{"formula": "the gas-phase dissociative electron attachment e⁻ + Si(GeH3)(OMe)3 → Si(GeH3)(OMe)2 + OCH3⁻", "xc": "PBE0-D3(BJ)//ωB97X-D3(BJ)", "remark": "not checked against measurements", "thermochemical threshold energy at 0 K [eV]": 3.37}
{"formula": "gas-phase ion-pair formation e⁻ + AcOtBu → tBu⁺ + OAc⁻ + e⁻", "case": "parent molecule: tert-butyl acetate", "xc": "r2SCAN-D4//ωB97X-D3(BJ)", "remark": "not checked against measurements", "thermochemical threshold energy at 0 K [eV]": 7.08}
{"formula": "cubic Sc2O3", "sg": "Ia-3", "case": "zirconium dopant on a scandium site, Wyckoff 8a site, 6-fold coordinated by O, mean neighbour distance 2.12 Å", "xc": "DD-RSH-CAM", "distance from the Zr atom to its nearest neighbour, O (charge +1) [Å]": 2.09, "displacement of the Zr atom from the lattice site (charge +1) [Å]": 0.00, "distance from the Zr atom to its nearest neighbour, O (charge 0) [Å]": 2.13, "displacement of the Zr atom from the lattice site (charge 0) [Å]": 0.13, "distance from the Zr atom to its nearest neighbour, O (charge -1) [Å]": 2.09, "displacement of the Zr atom from the lattice site (charge -1) [Å]": 0.28}
{"formula": "rutile-type TiO2–SnO2 superlattice with (001) interfaces", "case": "3 and 3 cation planes in turn, stress-free, space group Amm2, the ideal rutile cell's axes a ≤ b, single domain at 0 K and fixed strain", "xc": "r2SCAN+rVV10 with PBEsol's Born charges and ε∞", "remark": "this method missed its lab check; the cell is polar, so this may be a frozen ferroelectric's response; undoped rutile TiO2 comes out much too soft", "lowest principal static permittivity": 24.7, "middle principal static permittivity": 56.9, "highest principal static permittivity": 97.3}
{"formula": "Si dangling bond (backed by two Si and one O) near the interface of SiO2 on Si(001) (model 3)", "case": "0.7 Å into the Si from interface 2, total charge 0, reaction: Si• + H2O → Si-OH + H", "xc": "HISS", "remark": "one path at one site in one model; the released atom ends up bonded, not free; an end point may not be fully relaxed; more than one step, with one saddle converged; the path dips below its end; not checked against measurements", "reverse barrier [eV]": 0.91}
{"formula": "gaseous TeH(NMe2)⁻", "case": "doublet, in loosely held pieces, anion of: (dimethylamido)hydridotellurium", "xc": "ωB97X-D3(BJ)", "Hirshfeld charge on the Te atom [e]": -0.76, "Hirshfeld spin population on the Te atom": 0.02}
{"formula": "bare (110) face of tungsten", "case": "reaction [S]* + HfCl4 → Cl* + [S]HfCl3* at a full inhibitor layer of 1,2-ethanedithiol (bound by ethanedithiol → C2H4* + 2 S* + H2; 2.0 per nm²), 1.48 nm² supercell", "xc": "r2SCAN+rVV10", "remark": "not checked against measurements", "reaction energy (from the separated reactants to the adsorbed products) [eV]": -1.16, "reaction energy (from the separated reactants to the separated products) [eV]": 3.19}
{"formula": "wurtzite GaN with 25% Fe on the cation sublattice", "case": "fully relaxed, single Ga36Fe12N48 SQS, single domain", "xc": "hybrid DFT (HSE06)", "remark": "not checked against measurements; an electronic state is unsure", "piezoelectric constant e33 [C/m²]": 0.78, "piezoelectric constant e31 [C/m²]": -0.39, "piezoelectric constant e15 [C/m²]": -0.22, "piezoelectric constant e31,f of a clamped film [C/m²]": -0.63}
{"formula": "hydroxylated rutile SnO2(110), with 4.7 terminal OH and 4.7 bridging OH per nm²", "case": "reaction O-H* + SiMe3(NMe2) → O-SiMe3* + HNMe2 (first ligand exchange), 1.29 nm² cell", "xc": "r2SCAN+rVV10", "remark": "this method missed its lab check on barriers; a barrierless path may exist; a higher saddle may lie on the way; a lower path may exist; sensitive to the slab's thickness; the saddle covers only a later part of the step", "activation barrier (from the start of the path) [eV]": 0.67, "transition-state energy (relative to the separated reactants) [eV]": -0.13, "reverse barrier (from the adsorbed products) [eV]": 0.80, "overall barrier (largest rise from any state to a later one, desorption included) [eV]": 0.67}
{"formula": "polar orthorhombic (Pca21) HfO2 with Gd on 6.25% of the cation sites and compensating vacancies on 1.56% of the O sites", "case": "stress-free, one quasi-random Hf30Gd2O63 cell", "xc": "r2SCAN+rVV10", "mean static permittivity (at fixed strain)": 21.2, "static permittivity along the long axis a (at fixed strain)": 18.8, "static permittivity along b (at fixed strain)": 22.5, "static permittivity along the polar axis c (at fixed strain)": 22.4}
{"formula": "InGaZnO4 in the amorphous state", "case": "O atom (bonded to 1 Ga and 2 Zn; to 1 In, 1 Ga and 2 Zn without the defect; 3.03 Å from the defect) at interstitial H (charge -1; as H on metal; nearest metals Zn at 1.7 Å, Zn at 1.7 Å, Ga at 2.2 Å, In at 2.8 Å and In at 3.0 Å)", "xc": "DFT (r2SCAN)", "remark": "not checked against measurements; a learned potential made the glass; usually not the lowest form at this charge; without the cell's charged background, about 0.2 eV higher per unit of positive charge; with the core hole its sign may differ", "initial-state O 1s binding-energy shift (relative to its element's mean in the defect-free film) [eV]": -0.14, "initial-state O 1s binding-energy shift (relative to the same atom without the defect) [eV]": -0.14}
{"formula": "gas-phase dissociative electron attachment e⁻ + TeEtCl → TeCl + C2H5⁻", "xc": "PBE0-D3(BJ)//ωB97X-D3(BJ)", "remark": "not checked against measurements", "thermochemical threshold energy at 0 K [eV]": 2.53}
{"formula": "one Bi atom on free-standing monolayer 1H-WS2 with one S vacancy in the upper face", "xc": "RPBE on r2SCAN+rVV10 geometries", "remark": "the same calculation in r2SCAN+rVV10 missed its lab check", "binding energy (at its deepest site, against the free atom, positive if bound) [eV]": 1.73, "energy relative to the free atom (at the transition state for passing through) [eV]": 7.63, "energy relative to an adatom on the pristine sheet (at its deepest site) [eV]": -1.80, "energy relative to an adatom on the pristine sheet (at the transition state for passing through) [eV]": 7.56}
{"formula": "bare (111) face of copper", "case": "MoCl5 adsorbed on a full inhibitor layer of ethanol (bound by EtOH → C2H5O* + ½ H2; 4.7 per nm²), 1.48 nm² supercell", "xc": "transition-state theory on r2SCAN+rVV10", "remark": "not checked against measurements; the inhibitors move aside, over an unknown barrier; with estimated vibrations", "Arrhenius activation energy of molecular desorption (400 °C) [eV]": 3.22, "log10 of the prefactor of molecular desorption in s⁻¹ (400 °C)": 17.7, "log10 of the rate constant of molecular desorption in s⁻¹ (250 °C)": -13.3, "log10 of the rate constant of molecular desorption in s⁻¹ (400 °C)": -6.4, "log10 of the rate constant of molecular desorption in s⁻¹ (550 °C)": -2.0}
{"formula": "amorphous SiO2 with a surface OH density of 4.1 nm⁻²", "case": "adsorbed product of the step O-H* + SiH(NMe2)3 → O-SiH(NMe2)2* + HNMe2, θ = 0.69 nm⁻²", "xc": "r2SCAN on r2SCAN+rVV10 geometries", "remark": "one small patch, and a learned potential made the glass; the surface is metastable, as it has a lower form; the product may have lower forms", "shift of the vacuum level by the adsorbate (relative to the adsorbate-free surface) [eV]": -0.39}
{"formula": "molecular O2 trapped interstitially in an amorphous In/Ga/Zn oxide, In:Ga:Zn = 1:1:4", "case": "referenced to O2 gas with the Fermi level at the bottom of the conduction band, in the configuration beside a void that for defect charge 0 is triplet O2, one oxygen atom bonded to no metal and the other to zinc at 2.30 Å", "xc": "HISS", "remark": "a learned potential made the glass; not checked against measurements, and a related check on crystals missed; without dispersion; one site in one model", "formation energy (charge -1) [eV]": -0.01}